First-principles data

When Au2SiS3 (Cmc21) is calculated with r2SCAN+D3(BJ)-ATM, the CBM effective mass is 0.44 m_e.

We ran hybrid DFT (HSE06) on K<sub>3</sub>Ag<sub>3</sub>P<sub>2</sub> (R-3m) and found that its calculated smallest valence-to-conduction band gap at the same k-point is 1.804 eV.

When V<sub>2</sub>NbC<sub>2</sub> (C2/c) is calculated with TM, the density of states within about 0.2 eV of the Fermi energy is 0.540 states/eV per atom.

We ran hybrid DFT (HSE06) on Sc<sub>3</sub>AlN<sub>4</sub> (Pm-3m) (pressurized to 2 GPa) and found that its calculated bandgap energy is 1.43 eV.